Formula & Space group & System & Functional & Distance from Rb to its farthest first-shell neighbor [Å] & Lattice strain Δd/d$_0$ of the (001) planes [%] \\
\hline
BrF$_3$PdRbTl & Pm & -2% equibiaxial strain in (001) & DFT (r2SCAN) & 2.918 & 1.543 \\